{"compound": "wittichenite (Cu3BiS3)", "system": "neutral Va_Bi", "method": "r2SCAN+rVV10", "change in net magnetic moment per vacancy [μB]": 0.00}
{"compound": "YInO3", "space_group": "P63cm", "system": "neutral O vacancy", "method": "r2SCAN", "change in net magnetic moment per vacancy [μB]": 0.00}
{"compound": "Ti2GeN", "space_group": "P63/mmc", "system": "neutral Va_N", "method": "r2SCAN", "change in net magnetic moment per vacancy [μB]": 0.00}
{"compound": "Bi2Ca3Te6", "space_group": "R-3m", "system": "neutral Va_Bi", "method": "r2SCAN+rVV10", "remark": "unsure", "change in net magnetic moment per vacancy [μB]": 0.00}
{"compound": "Rh2Er5O12", "space_group": "C2/m", "system": "neutral Va_O", "method": "r2SCAN", "remark": "4f moments left out", "change in net magnetic moment per vacancy [μB]": -2}
{"compound": "ordered Cd0.125Zn0.875O", "space_group": "Cm", "system": "neutral Va_O", "method": "r2SCAN", "change in net magnetic moment per vacancy [μB]": 0.00}
{"compound": "MoSr3N4", "space_group": "Pbca", "system": "neutral Va_N", "method": "r2SCAN", "change in net magnetic moment per vacancy [μB]": 1}
{"compound": "InCuSiTe4", "space_group": "I-4", "system": "neutral Va_Te", "method": "r2SCAN", "change in net magnetic moment per vacancy [μB]": 0.00}
{"compound": "Co3Fe2Ge", "space_group": "P-3m1", "system": "neutral Va_Co", "method": "r2SCAN", "change in net magnetic moment per vacancy [μB]": -2.37}
{"compound": "Ga7Au12La2", "space_group": "P-3", "system": "neutral Va_Ga", "method": "r2SCAN", "change in net magnetic moment per vacancy [μB]": 0.00}
{"compound": "CdTiB2O6", "space_group": "R-3", "system": "neutral Va_O", "method": "HSE06", "change in net magnetic moment per vacancy [μB]": 0.00}
{"compound": "tetragonal strontium titanate", "system": "neutral Va_Ti", "method": "r2SCAN", "change in net magnetic moment per vacancy [μB]": 0.00}
{"compound": "MoHfN", "space_group": "P4/nmm", "system": "neutral Va_N", "method": "r2SCAN", "change in net magnetic moment per vacancy [μB]": 0.00}
{"compound": "Cu2Sr4O7", "space_group": "C2/m", "system": "neutral Va_O", "method": "r2SCAN", "change in net magnetic moment per vacancy [μB]": 0.88}
{"compound": "ZnRhSr2", "space_group": "P21/m", "system": "neutral Va_Zn", "method": "r2SCAN", "change in net magnetic moment per vacancy [μB]": 0.00}
{"compound": "ZnBeSe2", "space_group": "I-42d", "system": "neutral Zn vacancy", "method": "r2SCAN+rVV10", "change in net magnetic moment per vacancy [μB]": 1.61}